Simulation summary

At the transition-state theory on r2SCAN+rVV10 level, Mo(C6H6)2 adsorbed on a full inhibitor layer of bis(dimethylamino)dimethylsilane (bound by SiMe2(NMe2)2 + H* → SiC4H12N* + C2H7N; 2.1 per nm²) on OH-terminated amorphous SiO₂ (4.1 OH nm⁻²) (1.45 nm² periodic slab model) (remark: not checked against measurements; a structure isn't fully relaxed; one patch of a glass that a learned potential made; the slab has a lower form; with estimated vibrations) shows an E_a(molecular desorption, 250 °C) in the Arrhenius rate law of 0.60 eV, a lg(A/s⁻¹) for desorption of the undissociated molecule, T = 250 °C of 16.4, a base-10 logarithm of the rate constant for desorption of the intact molecule in s⁻¹ at 150 °C of 9.2, a base-10 logarithm of the rate constant for desorption of the intact molecule in s⁻¹ at 250 °C of 10.6 and a base-10 logarithm of the rate constant for desorption of the intact molecule in s⁻¹ at 350 °C of 11.5.

According to transition-state theory on HSE06-D3(BJ)//r2SCAN+rVV10, RuO4 adsorbed on a-Si₃N₄ slab terminated by NH₂ (4.3 nm⁻²) and NH (4.3 nm⁻²) (1.16 nm² periodic slab model) (remark: not checked against measurements; an electron probably moves on adsorption; its electronic state is in doubt; one patch of a glass that a learned potential made; the slab has a lower form) has an E_a(molecular desorption, 250 °C) in the Arrhenius rate law of 0.67 eV, a base-10 logarithm of the rate constant for desorption of the intact molecule in s⁻¹ at 150 °C of 9.8, a base-10 logarithm of the rate constant for desorption of the intact molecule in s⁻¹ at 250 °C of 11.4, a base-10 logarithm of the rate constant for desorption of the intact molecule in s⁻¹ at 350 °C of 12.4 and a base-10 logarithm of the rate constant for desorption of the intact molecule in s⁻¹ at 450 °C of 13.1.

According to transition-state theory on r2SCAN+rVV10, TiCl4 adsorbed on a full inhibitor layer of bis(dimethylamino)dimethylsilane (bound by SiMe2(NMe2)2 → SiC6H17N2* + ½ H2; 1.9 per nm²), less one molecule per cell, on clean Ru(0001) (1.57 nm² periodic slab model) (remark: not checked against measurements; with estimated vibrations) has an E_a(molecular desorption, 250 °C) in the Arrhenius rate law of 3.47 eV, a lg(A/s⁻¹) for desorption of the undissociated molecule, T = 250 °C of 17.5, a base-10 logarithm of the rate constant for desorption of the intact molecule in s⁻¹ at 150 °C of -23.8, a base-10 logarithm of the rate constant for desorption of the intact molecule in s⁻¹ at 250 °C of -15.9 and a base-10 logarithm of the rate constant for desorption of the intact molecule in s⁻¹ at 350 °C of -10.5.

According to transition-state theory on r2SCAN+rVV10, tricarbonyl(trimethylenemethane)ruthenium adsorbed on hydroxylated monoclinic ZrO₂(1̄11) with 4.5 bridging OH nm⁻² (1.33 nm² periodic slab model) (remark: not checked against measurements) has an E_a(molecular desorption, 250 °C) in the Arrhenius rate law of 0.67 eV, a lg(A/s⁻¹) for desorption of the undissociated molecule, T = 250 °C of 17.4, a base-10 logarithm of the rate constant for desorption of the intact molecule in s⁻¹ at 150 °C of 9.4, a base-10 logarithm of the rate constant for desorption of the intact molecule in s⁻¹ at 250 °C of 11.0, a base-10 logarithm of the rate constant for desorption of the intact molecule in s⁻¹ at 350 °C of 12.0 and a base-10 logarithm of the rate constant for desorption of the intact molecule in s⁻¹ at 450 °C of 12.7.